Benchmark for PuPO4 monazite

Density: calculated: DFT (r2SCAN) 7.62 g/cm³; r2SCAN+U 7.59 g/cm³ | measured: 7.55 g/cm³ (monoclinic)